According to r²SCAN+rVV10//rev-vdW-DF2, the MoF4 adsorbate on Mo(110) (remark: the same calculation in rev-vdW-DF2 missed its lab check on binding energies) has a harmonic free energy of adsorption at 10 Pa (200 °C) of -2.97 eV, a harmonic free energy of adsorption at 10 Pa (300 °C) of -2.66 eV and a harmonic free energy of adsorption at 10 Pa (400 °C) of -2.36 eV.
At the rev-vdW-DF2 level, ZnF2 adsorbed on Ru(0001) (remark: this method missed its lab check on binding energies) shows a harmonic free energy of adsorption at 10 Pa (200 °C) of -0.68 eV, a harmonic free energy of adsorption at 10 Pa (300 °C) of -0.45 eV and a harmonic free energy of adsorption at 10 Pa (400 °C) of -0.22 eV.
At the r²SCAN+rVV10//rev-vdW-DF2 level, CH3CH(CH3)NCHCH3(ads) on Al-terminated CuAl2(001), θ phase (remark: the same calculation in rev-vdW-DF2 missed its lab check on binding energies) shows a harmonic free energy of adsorption at 10 Pa (200 °C) of -0.93 eV, a harmonic free energy of adsorption at 10 Pa (300 °C) of -0.63 eV and a harmonic free energy of adsorption at 10 Pa (400 °C) of -0.33 eV.
At the rev-vdW-DF2 level, HN(CH3)2* on Co/Si-terminated CoSi2(110) (remark: this method missed its lab check on binding energies) shows a harmonic free energy of adsorption at 10 Pa (200 °C) of 0.09 eV, a harmonic free energy of adsorption at 10 Pa (300 °C) of 0.35 eV and a harmonic free energy of adsorption at 10 Pa (400 °C) of 0.61 eV.